WGe₂ in #139, uniaxial strain ∥ [001]: +1.5% / DFT-PBEsol / lattice constant a 3.296 Å / lattice constant c 8.318 Å / density 12.09 g/cm³ / mean distance to the nearest neighbour 2.693 Å / shortest distance from W to its first shell of neighbours 2.693 Å / longest distance from W to its first shell of neighbours 2.809 Å [measured: WGe2 (β, C11b MoSi2-type, I4/mmm): a = 3.32, c = 8.192 Å (high-pressure synthesised phase); unstrained WGe2 (MoSi2 type, I4/mmm): density 12.1 g/cm³ (X-ray density, Ge-rich limit of homogeneity range, X-ray powder diffraction)]
HfZrO₄ in #115, (110) plane strained biaxially by +0.8% / DFT-PBEsol / lattice constant a 3.578 Å / lattice constant c 5.195 Å / density 8.334 g/cm³ / mean distance to the nearest neighbour 2.066 Å / shortest distance from Hf to its first shell of neighbours 2.061 Å / longest distance from Hf to its first shell of neighbours 2.061 Å
CaGa5 in F-43m, at 2 GPa / DFT-PBE / lattice constant a 7.814 Å / density 5.412 g/cm³ / mean distance to the nearest neighbour 2.913 Å / shortest distance from Ca to its first shell of neighbours 3.241 Å / longest distance from Ca to its first shell of neighbours 3.383 Å / change in volume -3.859 %
In₄Ga₄P₃As₅ in #156 / DFT-PBE / lattice constant a 4.145 Å / lattice constant c 27.44 Å / density 4.904 g/cm³ / mean distance to the nearest neighbour 2.505 Å